Calculated properties

DFT-r2SCAN gives the (113) facet of tantalum germanide Ta3Ge (Cmcm) a work function of 4.10 eV.

Boltzmann equation in r²SCAN predicts that the potassium gallium tin germanide K4Ga4Sn12Ge7 (P-43n) (temperature: 300) has a mean lattice thermal conductivity at 300 K by the Boltzmann equation in r2SCAN of 1.14 W/(m K), a lattice thermal conductivity in its worst direction at 300 K by the Boltzmann equation in r2SCAN of 1.14 W/(m K), a ratio of the best direction's lattice thermal conductivity to the worst's at 300 K by the Boltzmann equation in r2SCAN of 1.00, a mean width of the phonons, as a share of their frequency, in r2SCAN at 300 K of 4.4 % and a share of the lattice thermal conductivity that is tunnelling between modes at 300 K by the Boltzmann equation in r2SCAN of 21.05 %.

DFT-r2SCAN predicts that FeIrSb5Te(010) surface (C2/m) (spin polarization neglected) (remark: may be polar) has a surface energy of 0.89 J/m².

r²SCAN, at 300 K with vibrations predicts that Mg3BeSi2O8 (R3) has a volume at 300 K with vibrations by r2SCAN of 11.40 Å³ per atom.

AMSET without the carriers' screening of phonons (r²SCAN's bands fitted to HSE06's, with spin-orbit coupling) predicts that TlSe-type TlInS2 (temperature: 600, bands: hse06, carriers: holes, doping: 19) has a Seebeck coefficient with 10¹⁹ holes per cm³ at 600 K by AMSET of 330 μV/K, a peak power factor with holes at 600 K by AMSET of 2.6 μW/(cm K²), a peak power factor with holes at 600 K by AMSET along the best axis of 3.3 μW/(cm K²), a ratio of the best axis's peak power factor with holes at 600 K by AMSET to the worst axis's at that doping of 2.7 and a peak figure of merit with holes at 600 K for an assumed lattice of 0.14.

r²SCAN+rVV10 predicts that sulvanite-type Cu3VTe4 (temperature: 300) has a lattice thermal conductivity in its best direction at 300 K by the Boltzmann equation in r2SCAN of 6.90 W/(m K), a mean lattice thermal conductivity with one isotope of each element at 300 K by the Boltzmann equation in r2SCAN of 7.04 W/(m K), a share of the heat-carrying phonons' scattering that is by four-phonon collisions at 300 K by the Boltzmann equation in r2SCAN of 12.0 %, a free path beyond which half of the heat is carried at 300 K by the Boltzmann equation in r2SCAN of 108.4 nm, a lattice thermal conductivity along a at 300 K by the Boltzmann equation in r2SCAN of 6.90 W/(m K) and a lattice thermal conductivity along b at 300 K by the Boltzmann equation in r2SCAN of 6.90 W/(m K).

Boltzmann equation in r²SCAN+U gives Ta2VO6 (P42/mnm) (temperature: 300) a mean width of the phonons, as a share of their frequency, at 300 K by the Boltzmann equation in r2SCAN+U of 2.00 % and a share of the lattice thermal conductivity that is tunnelling between modes at 300 K by the Boltzmann equation in r2SCAN+U of 5.00 %.

DFT-HSE06 gives KBa3Sn5SbO16 (P21/m) a theoretical band gap of 3.92 eV.